[HSE06] wurtzite GaN (P6₃mc), Sb incorporated on the N sublattice, net spin 2 μB at charge +2 and 1 μB at charge +1 (remark: the spin is unsure; such energies were too low in their lab check): Eem for electron capture at q = +2 (vertical, if radiative) = 2.15 eV, vertical optical transition energy for electron ionization at q = +1 = 3.13 eV, vertical transition energy for radiative hole capture, initial charge state +1 = 0.08 eV, vertical absorption energy for exciting a valence band electron to the defect at charge +2 = 1.07 eV
[ωB97X-D3(BJ)] gaseous MoOCl(OtBu), name: (tert-butoxo)chlorooxomolybdenum: distance from the Mo centre to the nearest ligand O atom = 1.656 Å, largest Mo–O separation between centre and ligand = 1.863 Å, distance between Mo and Cl = 2.292 Å, smallest ∠(Cl–Mo–O) = 115 °, maximum Cl–Mo–O valence angle = 117 °, O–Mo–O angle = 127 °
[PBEsol] Si vacancy on Ni/Si-terminated δ-Ni2Si(101), ideal cut, lowest-energy termination (remark: the same calculation in r2SCAN missed its lab check on pure metals' adatoms): migration energy along [010] = 1.48 eV, effective diffusion barrier along [010], formation energy plus migration barrier, stoichiometric crystal at 300 °C = 2.35 eV
[RPBE//rev-vdW-DF2] Al(CH₃)I₂ adsorbate on γ-phase TiAl(110) with Al termination (remark: the same calculation in rev-vdW-DF2 missed its lab check on binding energies; some starts fell apart, so it may be short-lived): harmonic Gibbs free energy of adsorption at 10 Pa and 200 °C = 0.36 eV, harmonic Gibbs free energy of adsorption at 10 Pa and 300 °C = 0.64 eV, harmonic Gibbs free energy of adsorption at 10 Pa and 400 °C = 0.91 eV